Simulation summary

* Mg2CdZn2O5 [Imm2]: DFT-PBEsol (remark: doubtful) m_h* (harmonic average over directions) 0.832 mₑ
* RbBeBr₃ [Cmc2₁]: DFT-r2SCAN m_h* (harmonic average over directions) 1.572 mₑ, highest Gamma-point phonon wavenumber of the calculated cell 542.8 cm^-1
* ordered HfS₁.₅Se₀.₅ [C2/m]: r2SCAN+D3(BJ) m_h* (harmonic average over directions) 0.347 mₑ
* NaAlNH [P63mc]: MN15-L m_h* (harmonic average over directions) 1.391 mₑ
* InGa₃Al₄P₈ [R3m]: TASK m_h* (harmonic average over directions) 0.424 mₑ
* KAg₃HfSe₄ [P-43m]: DFT-r2SCAN m_h* (harmonic average over directions) 0.712 mₑ
* CdAlPS [R3m]: DFT-r2SCAN m_h* (harmonic average over directions) 0.375 mₑ, Voigt–Reuss–Hill shear modulus 33.06 GPa, E_VRH 86.56 GPa, elastic modulus C11 123.0 GPa, elastic modulus C12 49.36 GPa
* CaNbSbO₆ [Cm]: DFT-r2SCAN (remark: doubtful) m_h* (harmonic average over directions) 3.319 mₑ